First-principles data

1. ZnTiN2 (zinc titanium nitride) (I-42d, no. 122), neutral v_Ti, 40-atom simulation cell, with respect to the elemental phases: r²SCAN formation energy 11.48 eV
2. Ba2LaTi2O7 (I4/mmm), neutral Ba vacancy, 24-atom cell, from the pure elements: GGA-PBEsol formation energy 2.28 eV
3. YZrMo4 (F-43m, no. 216), neutral v_Y, 24-atom simulation cell, with respect to the elemental phases: r²SCAN formation energy 4.92 eV
4. Ag5Al (P4/mmm), neutral Ag vacancy (site 2 of 3), 24-atom cell, Ag-rich: PET-MAD-S 1.6 (machine-learned potential) formation energy 0.68 eV